According to r2SCAN+D3(BJ)-ATM+SOC, a (0 0 1)-oriented surface of tetragonal AgSr₄ [I4/m] (8.1 Å thick) (remark: doubtful) has a density of states within about 0.2 eV of the Fermi energy of 1.000 states/eV per atom.

According to DFT (r2SCAN), TiCoSi [P4/nmm] has a unit cell dimension a of 3.602 angstrom and a c lattice constant of 6.070 angstrom.

At the PET-OMat-S (machine-learned potential) level, cubic GeLiLuNi [F4̄3m] (remark: without LO-TO splitting) shows a highest optical phonon frequency at Γ of 387 1/cm.

At the DFT (PBEsol) level, Ti substituting for Zr in Zr2MoB6 [P6/mmm] (1 in 12) shows a substitution energy E_sub of -0.03 eV.

According to hybrid DFT (HSE06), O_N (site 2 of 4) in tetragonal HfN₇Zr₆ [I4/mmm] (with 7.14% oxygen) has a density of states within about 0.4 eV of the Fermi energy of 0.287 states/eV per atom.

According to DFT (r2SCAN), orthorhombic HgPbSSe₄Sn₄Te [Cmmm] (remark: doubtful: the cell and its end members may not have kept one structure) has a formation energy referenced to the Cmmm phases of Pb₂Sn₄TeSSe₄ and Hg₂Sn₄TeSSe₄ of 0.966 meV atom⁻¹.

According to DFT-LDA, a (0 1 0)-oriented surface of orthorhombic Al₂Ti [Pmmn] (9.4 Å thick) (remark: doubtful: it includes the strain energy of another functional's geometry) has a specific surface energy of 1.81 J m⁻².

According to DFT-LDA, Sb substituting for Se (next to 1 Hf and 2 Ta) in TiHf2TaSe8 [C2/m] (1 in 24) (remark: doubtful: it includes the strain energy of another functional's geometry) has a substitution energy E_sub of 1.80 eV.

At the DFT (PBEsol) level, neutral Sn_Ge (site 1 of 3) in hexagonal GeSn [P6̄m2] (36-atom host supercell, Ge-rich regime) shows a defect formation energy of -0.02 eV.

According to SevenNet-l3i5 (machine-learned potential), trigonal Al₅Co₂Cu₅ [P3m1] has a K_0 of 136 GPa.

According to SevenNet-l3i5 (machine-learned potential), orthorhombic Al₂B₂Fe₃ [Cmmm] has a volume of 9.7 Å3/atom.

At the DFT (r2SCAN) level, Ag2Te2S [P-1] shows a unit cell dimension a of 4.332 angstrom, a cell parameter along the b axis of 7.246 angstrom and a c lattice constant of 8.975 angstrom.